Simulation summary

formula & case & method & remark & longitudinal sound speed along c at open circuit [km/s] \\
\hline
w-AlN with 2.08% P on the anion sublattice & unstrained Al48PN47 supercell & DFT (LDA) & - & 10.88 \\
Mg-doped wurtzite ZnO with Mg on 50% of cation sites & (0001) epitaxial film, +1% biaxial strain, alloy modeled by one Zn24Mg24O48 SQS & r2SCAN+rVV10 & not checked against measurements & 6.81 \\
zinc- and hafnium-codoped wurtzite Al0.67Sc0.33N, with 2.08% and 2.08% of cation sites occupied, respectively & zero stress, one Al30Sc16HfZnN48 special quasirandom structure (SQS) & hybrid DFT (HSE06) & - & 8.43 \\
wurtzite GaN with B on 2.08% of the cation sites & stress-free, one quasi-random Ga47BN48 cell & r2SCAN+rVV10 & not checked against measurements & 8.22 \\
magnesium- and tantalum-codoped wurtzite AlN, with 25% and 12.5% of cation sites occupied, respectively & (0001) epitaxial film, +1% biaxial strain, alloy modeled by one Al30Mg12Ta6N48 SQS & DFT (LDA) & not checked against measurements & 7.51 \\
wurtzite-structure ZnO with 2.08% cation-site occupancy by silicon and 2.08% charge-compensating metal-site vacancies & zero stress, one Zn46SiO48 special quasirandom structure (SQS) & hybrid DFT (HSE06) & not checked against measurements & 6.33 \\
wurtzite AlN with Hf on 12.5% of the cation sites and compensating vacancies on 4.17% of the cation sites & stress-free, one quasi-random Al40Hf6N48 cell & hybrid DFT (HSE06) & - & 8.30 \\
B-doped wurtzite Al0.75Sc0.25N with B on 8.33% of cation sites & (0001) epitaxial film, -2% biaxial strain, alloy modeled by one Al32Sc12B4N48 SQS & DFT-PBEsol & not checked against measurements & 9.40 \\
magnesium- and hafnium-codoped wurtzite AlN, with 16.7% and 16.7% of cation sites occupied, respectively & (0001) epitaxial film, -2% biaxial strain, alloy modeled by one Al32Mg8Hf8N48 SQS & DFT (r2SCAN) & not checked against measurements & 8.04 \\
calcium- and zirconium-codoped wurtzite AlN, with 8.33% and 8.33% of cation sites occupied, respectively & (0001) epitaxial film, -3% biaxial strain, alloy modeled by one Al40Ca4Zr4N48 SQS & DFT (LDA) & not checked against measurements & 9.93 \\
In-doped wurtzite GaN with In on 33.3% of cation sites & (0001) epitaxial film, -1% biaxial strain, alloy modeled by one Ga32In16N48 SQS & DFT-PBEsol & not checked against measurements & 7.15 \\
zinc- and zirconium-codoped wurtzite GaN, with 8.33% and 8.33% of cation sites occupied, respectively & zero stress, one Ga40Zn4Zr4N48 special quasirandom structure (SQS) & r2SCAN+rVV10 & not checked against measurements & 7.58 \\
zinc- and hafnium-codoped wurtzite GaN, with 12.5% and 12.5% of cation sites occupied, respectively & zero stress, one Ga36Zn6Hf6N48 special quasirandom structure (SQS) & DFT-PBEsol & not checked against measurements & 6.59 \\
wurtzite AlN with Mg on 8.33% of the cation sites and Si on 8.33% of the cation sites & (0001) film at -3% biaxial strain, one quasi-random Al40Mg4Si4N48 cell & DFT (LDA) & not checked against measurements & 11.46 \\
zinc- and niobium-codoped wurtzite GaN, with 4.17% and 2.08% of cation sites occupied, respectively & zero stress, one Ga45Zn2NbN48 special quasirandom structure (SQS) & r2SCAN+rVV10 & not checked against measurements & 7.99 \\
wurtzite AlN with Sr on 8.33% of the cation sites and Ge on 8.33% of the cation sites & stress-free, one quasi-random Al40Sr4Ge4N48 cell & r2SCAN+rVV10 & - & 9.68 \\
Gd-doped wurtzite Al0.83Sc0.17N with Gd on 4.17% of cation sites & zero stress, one Al38Sc8Gd2N48 special quasirandom structure (SQS) & DFT (r2SCAN) & - & 9.27 \\
magnesium- and zirconium-codoped wurtzite AlN, with 16.7% and 16.7% of cation sites occupied, respectively & zero stress, one Al32Mg8Zr8N48 special quasirandom structure (SQS) & r2SCAN+rVV10 & - & 8.72 \\
wurtzite AlN with La on 33.3% of the cation sites & stress-free, one quasi-random Al32La16N48 cell & DFT (r2SCAN) & - & 7.07 \\
wz-AlN containing compensating V_cation (4.17% of cation sites) and V_N (4.17% of N sites) & unstrained Al46N46 supercell & hybrid DFT (HSE06) & - & 10.33 \\
calcium- and silicon-codoped wurtzite AlN, with 12.5% and 12.5% of cation sites occupied, respectively & zero stress, one Al36Ca6Si6N48 special quasirandom structure (SQS) & hybrid DFT (HSE06) & - & 10.22 \\
wurtzite-type Al0.67Sc0.33N doped with silicon on 2.08% of the cation sites and carbon on 2.08% of the anion sites & zero stress, one Al31Sc16SiCN47 special quasirandom structure (SQS) & DFT-PBEsol & - & 8.49 \\
Y-doped wurtzite Al0.75Sc0.25N with Y on 16.7% of cation sites & (0001) epitaxial film, +2% biaxial strain, alloy modeled by one Al28Sc12Y8N48 SQS & DFT (r2SCAN) & not checked against measurements & 7.92 \\
Y-doped wurtzite GaN with Y on 25% of cation sites & zero stress, one Ga36Y12N48 special quasirandom structure (SQS) & DFT (r2SCAN) & not checked against measurements & 6.82 \\